Computed values

Nickel in an interstitial position in gallium monoarsenide (charge 0, atom: As with 1 Ni at 2.39 Å and 4 Ga at 2.44 to 2.52 Å, 2.4 Å from the defect) was studied in r2SCAN ΔSCF (remark: such values missed their lab check; one k-point can split like atoms by about 0.3 eV), where its ΔBE(As 3d) vs. defect-free bulk equals -0.06 eV, its As 3d initial-state CLS vs. defect-free bulk equals 0.02 eV and its core-hole screening component of the arsenic 3d XPS chemical shift vs. the defect-free crystal equals -0.08 eV.
Within PBEsol ΔSCF on r2SCAN geometries, Si on As's site next to interstitial H in cubic BAs (space group F-43m) (charge 0, atom: As with 4 B at 2.04 to 2.07 Å, 2.9 Å from the defect) (remark: such values missed their lab check; one k-point can split like atoms by about 0.3 eV) is found to have a ΔBE(As 3d) vs. defect-free bulk of 0.12 eV.
A complex of hydrogen in an interstitial position and gallium-site beryllium in CuAu-type InGaAs$_2$ (In and Ga in alternate (001) planes (the real alloy is mostly random), charge 0, atom: As with 1 Be at 2.22 Å, 1 Ga at 2.46 Å and 2 In at 2.62 Å, 2.2 Å from the defect) was studied in r2SCAN ΔSCF (remark: such values missed their lab check; one k-point can split like atoms by about 0.3 eV), where its ΔBE(As 3d) vs. defect-free bulk equals -0.13 eV, its As 3d initial-state CLS vs. defect-free bulk equals -0.21 eV and its core-hole screening component of the arsenic 3d XPS chemical shift vs. the defect-free crystal equals 0.08 eV.